Computed values

Within ωB97M-V/SMD//B3LYP-D4 with no outer waters, [Co(C4H5NO4)(H2O)3] (solvent: water) (octahedral, quartet, ligand bound by 1 amine N and 2 carboxyl O; ligand, in any protonation state: L-aspartate) is found to have a HOMO energy of -9.328 eV, a lowest virtual orbital energy ε_L (possibly a diffuse state) of 0.588 eV, a continuum solvation free energy ΔG_solv of -284.7 kJ/mol and a magnitude of the dipole moment of 23.55 D.

[Ti(C2H5NO2)(OH)(H2O)4]²⁺(aq) (octahedral, doublet, ligand bound by 1 carboxyl O, protonated at amine N; ligand, in any protonation state: glycinate) was studied in ωB97M-V/SMD//B3LYP-D4 with no outer waters, where its HOMO energy equals -8.576 eV, its lowest virtual orbital energy ε_L (possibly a diffuse state) equals 0.391 eV, its continuum solvation free energy ΔG_solv equals -901.5 kJ/mol and its total dipole moment (COM origin) equals 16.37 D.

Ba(C4H4O6)(OH)(H2O)5⁻ (aq) (distorted dodecahedral, singlet, ligand bound by 2 carboxyl O, protonated at alcohol O ×2; ligand, in any protonation state: L-tartrate) was studied in ωB97M-V/SMD//B3LYP-D4 with no outer waters, where its HOMO energy equals -9.503 eV, its lowest virtual orbital energy ε_L (possibly a diffuse state) equals 0.436 eV, its continuum solvation free energy ΔG_solv equals -346.4 kJ/mol and its total dipole moment (COM origin) equals 14.64 D.

Within ωB97M-V/SMD//B3LYP-D4 with no outer waters, aqueous [Pt(C2HO4)(H2O)3]⁺ (square planar, singlet, ligand bound by 1 carboxyl O, protonated at carboxyl O; ligand, in any protonation state: oxalate) is found to have a HOMO energy of -10.086 eV, a lowest virtual orbital energy ε_L (possibly a diffuse state) of 0.289 eV, a continuum solvation free energy ΔG_solv of -393.0 kJ/mol and a total dipole moment (COM origin) of 16.72 D.

Within ωB97M-V/SMD//B3LYP-D4 with no outer waters, WO2(C9H6NO)(OH)2⁻ (aq) (distorted octahedral, singlet, ligand bound by 1 phenolic O and 1 ring N; ligand, in any protonation state: 8-hydroxyquinolinate) is found to have a HOMO energy of -7.933 eV, a lowest virtual orbital energy ε_L (possibly a diffuse state) of 0.120 eV, a continuum solvation free energy ΔG_solv of -294.0 kJ/mol and a total dipole moment (COM origin) of 15.27 D.

Within ωB97M-V/SMD//B3LYP-D4 with no outer waters, [Hg(NO3)(OH)(H2O)2] (solvent: water) (distorted seesaw, singlet, ligand bound by 1 O; ligand, in any protonation state: nitrate) is found to have a HOMO energy of -10.611 eV, a lowest virtual orbital energy ε_L (possibly a diffuse state) of 0.131 eV, a continuum solvation free energy ΔG_solv of -121.6 kJ/mol and a magnitude of the dipole moment of 11.79 D.

[Co(C5HF6O2)(H2O)4]⁺ in aqueous solution (octahedral, quartet, ligand bound by 2 carbonyl O; ligand, in any protonation state: hexafluoroacetylacetonate) was studied in ωB97M-V/SMD//B3LYP-D4 with no outer waters, where its HOMO energy equals -9.538 eV, its lowest virtual orbital energy ε_L (possibly a diffuse state) equals -0.305 eV, its continuum solvation free energy ΔG_solv equals -337.0 kJ/mol and its total dipole moment (COM origin) equals 19.51 D.

Cu(C4H4O5)(H2O)3⁻ (aq) (roughly seesaw, singlet, ligand bound by 1 carboxyl O, protonated at alcohol O; ligand, in any protonation state: L-malate) was studied in ωB97M-V/SMD//B3LYP-D4 with no outer waters, where its HOMO energy equals -8.129 eV, its lowest virtual orbital energy ε_L (possibly a diffuse state) equals 0.644 eV, its continuum solvation free energy ΔG_solv equals -350.6 kJ/mol and its total dipole moment (COM origin) equals 19.04 D.

Within ωB97M-V/SMD//B3LYP-D4 with no outer waters, [Rh(C2H8N2)(H2O)4]³⁺(aq) (octahedral, singlet, ligand bound by 2 amine N; ligand, in any protonation state: ethylenediamine) is found to have a HOMO energy of -11.526 eV, a lowest virtual orbital energy ε_L (possibly a diffuse state) of -0.333 eV, a continuum solvation free energy ΔG_solv of -1877.5 kJ/mol and a total dipole moment (COM origin) of 4.81 D.

[Mo(C3H2O4)(H2O)4]⁺ in aqueous solution (octahedral, quartet, ligand bound by 2 carboxyl O; ligand, in any protonation state: malonate) was studied in ωB97M-V/SMD//B3LYP-D4 with no outer waters, where its HOMO energy equals -8.727 eV, its lowest virtual orbital energy ε_L (possibly a diffuse state) equals 0.428 eV, its continuum solvation free energy ΔG_solv equals -532.6 kJ/mol and its total dipole moment (COM origin) equals 25.01 D.

Within ωB97M-V/SMD//B3LYP-D4 with no outer waters, aqueous [Ti(H2PO4)2(OH)3(H2O)]⁻ (octahedral, singlet, ligand bound by 2 phosphoryl O, protonated at phosphoryl O ×4; ligand, in any protonation state: phosphate) is found to have a HOMO energy of -10.544 eV, a lowest virtual orbital energy ε_L (possibly a diffuse state) of 0.351 eV, a continuum solvation free energy ΔG_solv of -295.3 kJ/mol and a total dipole moment (COM origin) of 7.16 D.

[Ti(C4H5O6)(OH)2(H2O)2]⁺ in aqueous solution (distorted octahedral, singlet, ligand bound by 1 alcohol O and 1 alcohol OH, protonated at carboxyl O ×2 and coordinated alcohol O; ligand, in any protonation state: L-tartrate) was studied in ωB97M-V/SMD//B3LYP-D4 with no outer waters, where its HOMO energy equals -10.646 eV, its lowest virtual orbital energy ε_L (possibly a diffuse state) equals 0.179 eV, its continuum solvation free energy ΔG_solv equals -361.2 kJ/mol and its total dipole moment (COM origin) equals 12.24 D.

Within ωB97M-V/SMD//B3LYP-D4 with no outer waters, the Ge(C2H3NO2)(OH)4²⁻ ion in water solution (octahedral, singlet, ligand bound by 1 O on N and 1 carbonyl O; ligand, in any protonation state: acetohydroxamate) is found to have a HOMO energy of -7.876 eV, a lowest virtual orbital energy ε_L (possibly a diffuse state) of 0.915 eV, a continuum solvation free energy ΔG_solv of -898.8 kJ/mol and a total dipole moment (COM origin) of 6.68 D.

[La(H2PO4)2(H2O)7]⁺ in aqueous solution (tricapped trigonal prismatic, singlet, ligand bound by 2 phosphoryl O, protonated at phosphoryl O ×4; ligand, in any protonation state: phosphate) was studied in ωB97M-V/SMD//B3LYP-D4 with no outer waters, where its HOMO energy equals -10.508 eV, its lowest virtual orbital energy ε_L (possibly a diffuse state) equals 0.336 eV, its continuum solvation free energy ΔG_solv equals -511.7 kJ/mol and its total dipole moment (COM origin) equals 24.85 D.

Within ωB97M-V/SMD//B3LYP-D4 with no outer waters, [Ce(C4H4O6)(OH)(H2O)4]⁺ in aqueous solution (dodecahedral, singlet, ligand bound by 1 alcohol OH and 2 carboxyl O, protonated at alcohol O and coordinated alcohol O; ligand, in any protonation state: L-tartrate) is found to have a HOMO energy of -10.010 eV, a lowest virtual orbital energy ε_L (possibly a diffuse state) of -1.888 eV, a continuum solvation free energy ΔG_solv of -543.9 kJ/mol and a total dipole moment (COM origin) of 27.33 D.

Within ωB97M-V/SMD//B3LYP-D4 with no outer waters, [Ti(C2H4NO2)(OH)(H2O)3]²⁺(aq) (distorted octahedral, singlet, ligand bound by 1 O on N and 1 carbonyl O, protonated at amide N; ligand, in any protonation state: acetohydroxamate) is found to have a HOMO energy of -10.179 eV, a lowest virtual orbital energy ε_L (possibly a diffuse state) of -0.788 eV, a continuum solvation free energy ΔG_solv of -879.1 kJ/mol and a total dipole moment (COM origin) of 6.65 D.

Within ωB97M-V/SMD//B3LYP-D4 with no outer waters, aqueous [Zr(H3SiO4)2(OH)3(H2O)]⁻ (distorted octahedral, singlet, ligand bound by 2 O, protonated at O ×6; ligand, in any protonation state: silicate) is found to have a HOMO energy of -10.478 eV, a lowest virtual orbital energy ε_L (possibly a diffuse state) of 0.556 eV, a continuum solvation free energy ΔG_solv of -341.5 kJ/mol and a total dipole moment (COM origin) of 11.91 D.

Within ωB97M-V/SMD//B3LYP-D4 with no outer waters, aqueous [Fe(C9H6NO)(H2O)4]²⁺ (octahedral, sextet, ligand bound by 1 phenolic O and 1 ring N; ligand, in any protonation state: 8-hydroxyquinolinate) (remark: a ligand is largely a radical, so the oxidation state is only formal) is found to have a HOMO energy of -8.388 eV, a lowest virtual orbital energy ε_L (possibly a diffuse state) of -2.640 eV, a continuum solvation free energy ΔG_solv of -773.6 kJ/mol and a total dipole moment (COM origin) of 13.20 D.